Task: estimate the r²SCAN+rVV10 result for an unsupported 6-cation-layer Hf0.5Zr0.5O2 (101) slab cleaved from the tetragonal P42/nmc phase (indexed on a 3.6 × 3.6 × 5.2 Å cell, Hf and Zr in alternate planes, 1×2 cell, bare, doped with 2 La for Hf and 1 O vacancy per 90 Å² cell, dopants in the outermost cation layer at the face with the lower vacuum level before doping) (remark: not checked against measurements).
Answer: effective coordination number averaged over La sites 6.85, average La–ligand distance in the first coordination shell 2.452 Å, average Bader charge of La 2.17 e, shortest La–La distance 7.17 Å, shortest La–V_O distance 3.88 Å and average bond vector change in regions remote from the dopants 0.06 Å